DFT results

With harmonic transition-state theory on r²SCAN+rVV10//rev-vdW-DF2, we obtain for the reaction Ti(N(CH3)2)2(NH)* → Ti(N(CH3)2)(NH)* + N(CH3)2* on N/Ti-terminated TiN(100) (remark: the same calculation in rev-vdW-DF2 missed its lab check on barriers) a log10 k_fwd (s⁻¹) at 200 °C of -7.1, a log10 k_fwd (s⁻¹) at 300 °C of -3.6, a log10 k_fwd (s⁻¹) at 400 °C of -1.2 and a log₁₀(k_−1/s⁻¹), reverse step, per site with θ = 1 for each reacting adsorbate, T = 300 °C of 6.1. With ωB97M-V//ωB97X-D3(BJ), we obtain for gaseous Ir(Me-amd)(CO)2 (name: dicarbonyl(N,N'-dimethylacetamidinato)iridium) an energy of the optimised cation relative to the vertically ionised molecule of -0.25 eV. With HSE06 ΔSCF on r²SCAN geometries, we obtain for the Cl_{O}–O_{i} pair in alpha-aluminum oxide (space group R-3c) (charge -1, atom: O with 4 Al at 1.86 to 1.92 Å and 3 O at 2.13 to 2.26 Å, part of the defect) (remark: such values missed their lab check) an O 1s XPS chemical shift relative to the defect-free host of -1.76 eV. With harmonic transition-state theory on optB88-vdW//rev-vdW-DF2, we obtain for the reaction AlCl2* → AlCl* + Cl* on Ni(111) (remark: the same calculation in rev-vdW-DF2 missed its lab check on barriers) a log10 k_fwd (s⁻¹) at 200 °C of 11.1, a log10 k_fwd (s⁻¹) at 300 °C of 11.3, a log10 k_fwd (s⁻¹) at 400 °C of 11.5 and a log₁₀(k_−1/s⁻¹), reverse step, per site with θ = 1 for each reacting adsorbate, T = 300 °C of 10.1. With r2SCAN, we obtain for Cl substituting for Si at the coincidence interface of Si-terminated NiSi2(111) with Ti-terminated TiN(111) (substituting for Si 0.6 Å from the interface plane, one solute atom per 0.88 nm², matched at 7:12 surface cells, rotated by 10.9°, TiN strained by -2.8% and -2.8%) (remark: not checked against measurements; an idealized interface, with no sites tried inside the TiN) a solute segregation energy, referenced to a substitutional site in bulk NiSi2 (negative values favour segregation) of -1.47 eV. Calculations on HCl on AlN(0001) with 75% of top Al sites capped by OH and 25% by H2O (coverage 1.00 per nm², reacted: split into Cl (unbound) and H (on O), 1 Cl-H bond opened) with HSE06-D3//r²SCAN+rVV10 (remark: not checked against measurements; the slab has an unscreened polarization field; the surface is metastable, as it has a lower form; other products may be lower) yield a reactive adsorption energy E_ads vs. gas-phase adsorbate (more negative = stronger binding) of -0.99 eV. Calculations on an ordered monolayer of the thiol C18H38S (R-SH → RS* + H*, R = octadecyl, H* on a surface anion) on clean (001) surface of monoclinic HfO2 with rev-vdW-DF2 (remark: not checked against measurements; a small difference, which magnifies errors; at one density or more, includes a rearrangement of the surface) yield an incremental reaction energy per added molecule (2.53 → 3.79 nm⁻², negative if exothermic) of -3.1 eV. With ωB97M-V/SMD//B3LYP-D4, we obtain for the fourth transition state in the aqueous cleavage of the Si-O bond of Si(OH)2F-OSi(OH)3 (a cluster model of SiO2) by water (3 further explicit waters, in pure water, associative path; at this point: Si-O breaks) a Wiberg bond order between the central Si and the leaving O of 0.21, an IAO charge on the central Si atom of 1.97 e and an intrinsic atomic orbital (IAO) charge of the departing oxygen of -0.89 e. With B3LYP-D4/C-PCM, we obtain for the transition state of the first step in aqueous-phase Si-Ge cleavage of the SiGe model compound Si(GeH3)2(OH)-GeH3 by F⁻ (3 further explicit waters, etchant at 1 mol/L, associative path; at this point: Si-F forms) a d(Si–Ge) for the bond to the leaving group of 2.398 Å, a modulus of the imaginary frequency ω_i of 99 1/cm, an incipient Si–F bond length of 2.169 Å and a ∠(incoming group···central atom–leaving group) of 80 degrees. With rev-vdW-DF2, we obtain for surface-bound SiI3CH3 on silicon-terminated TaSi2(10-12) a ΔE_ZPE upon adsorption of 0.01 eV, a Bader net charge Q_ads of 0.03 e, a work function change upon adsorption at one adsorbate per 1.53 nm² of -0.90 eV and an upper end of the adsorbate's harmonic vibrational spectrum of 3037 1/cm. Calculations on an O atom (bonded to 1 In, 2 Ga and 1 Zn; to 1 In, 1 Ga and 1 Zn without the defect; 3.87 Å from the defect) at interstitial H (charge -1; as a hydroxyl; nearest metals Ga at 2.3 Å, Zn at 2.6 Å, Ga at 2.7 Å, Zn at 2.9 Å and Zn at 3.3 Å) in In-Ga-Zn oxide (amorphous, 1:3:2 metal atomic ratio) with r2SCAN (remark: such values missed their lab check; a learned potential made the glass; metals trap two of the electrons, and in HSE06 such forms are almost never as stable as charge +1) yield a ¹⁷O NMR quadrupolar coupling parameter C_Q of 2.63 MHz and an EFG asymmetry parameter η of 0.81. With B2GP-PLYP-D3(BJ)//ωB97X-D3(BJ), we obtain for dissociative electron capture by gaseous SOCl to give SCl⁻ and atomic oxygen (remark: not checked against measurements) a minimum energy thermochemically required for the reaction at 0 K of 2.29 eV. Calculations on the reaction O-H* + Zr(NMe2)4 → O-Zr(NMe2)3* + HNMe2 (Zr(NMe2)4 = tetrakis(dimethylamido)zirconium) at a full inhibitor layer of acetic acid (bound by AcOH + OH* → C2H3O2* + H2O; 3.4 per nm²) on OH-terminated amorphous SiO2 (4.1 OH nm⁻²) (1.45 nm² cell, gas at 10 Pa) with transition-state theory on optB88-vdW//r²SCAN+rVV10 (remark: not checked against measurements; from a constrained structure, not a true saddle; one patch of a glass that a learned potential made; the slab has a lower form; with estimated vibrations) yield a log₁₀ of the net reaction rate per surface site (s⁻¹) at 150 °C, side reactions ignored of -3.7, a log₁₀ of the net reaction rate per surface site (s⁻¹) at 250 °C, side reactions ignored of -4.0 and a log₁₀ of the net reaction rate per surface site (s⁻¹) at 350 °C, side reactions ignored of -4.2. Calculations on He_{i} diffusion in bcc molybdenum (path: the lowest for long-range travel) with PBEsol (remark: this method missed its lab check) yield a ΔV_m (> 0 if the migration barrier rises under compression) of 0.2 Å^3, a dE_m/dε for in-plane biaxial strain, (110) plane (ε > 0 in tension, min. over orientations) of -34 meV/%, a maximum ∂E_m/∂ε_biax over orientations, (110) plane, tensile strain positive of 6 meV/%, a lowest (signed) strain coefficient of the migration energy among orientations, under uniaxial tension along [100] of -15 meV/% and an upper limit over orientations of the slope of hopping barrier versus tensile strain, uniaxial loading along [100] of 4 meV/%. Calculations on the reaction Si-CH3 + HF → Si-F + CH4 of one molecule with one Si-CH3 bond in low-k organosilicate glass (SiCOH) with a 2:3 CH3:Si ratio (Si27C18O45H54 supercell) (at one 1.83 Å bond picked as typical, with the attacked Si bonded to 3 O and 1 C, and the leaving C to 3 H and 1 Si at angles of 108°, 111° and 113° to the bond, before the molecule comes) with r²SCAN+rVV10 (remark: the glass is a bond-switching model) yield an atoms-in-molecules (AIM) charge on the Si undergoing attack of 3.15 e and a Bader charge on the leaving C atom of -0.78 e. With transition-state theory on r²SCAN+rVV10, we obtain for tetrakis(dimethylamido)hafnium adsorbed on a full inhibitor layer of bis(dimethylamino)dimethylsilane (bound by SiMe2(NMe2)2 + H* → SiC4H12N* + C2H7N; 3.1 per nm²), less one molecule per cell, on amorphous Ta2O5 with 4.7 OH per nm² (1.27 nm² cell) (remark: not checked against measurements; one patch of a glass that a learned potential made; the slab has a lower form; with estimated vibrations) an Arrhenius activation energy of molecular desorption at 250 °C of 0.84 eV, a log10(ν_des / s⁻¹) for desorption of the intact molecule at 250 °C of 19.1, a log10 of the molecular desorption rate constant in s⁻¹ at 150 °C of 9.1, a log10 of the molecular desorption rate constant in s⁻¹ at 250 °C of 11.0 and a log10 of the molecular desorption rate constant in s⁻¹ at 350 °C of 12.3.